Computed values

crystal & symmetry & case & theory & remark & isolated-step energy per unit length (extrapolated from terrace widths of 5.4 to 16.1 Å) [meV/Å] \\
\hline
Cu & Fm-3m & [1-10]-oriented step edge on the (110) face, unreconstructed, monatomic height & r²SCAN+rVV10 on rescaled PBEsol geometries & this method missed its lab check; not converged with the slab's thickness or the k-mesh & 5.9 \\